Computed values

GW (G0W0 from PBE) run on CsCl-type KBr finished: calculated bandgap energy = 6.50 eV; vs observed: KBr (rock salt, Fm-3m): band gap = 7.4 eV (mostly low-temperature values)
PBE run on ZrRuN2 (R-3m) finished: atomic volume = 10.7 Å³/atom
optB86b-vdW run on InGaAl2N4 (P-42m) finished: atomic volume = 12.0 Å³/atom
revTPSS run on Hf2SnNbO8 (Amm2) (remark: doubtful: it includes the strain energy of another functional's geometry) finished: formation energy from the elements = -2.75 eV atom⁻¹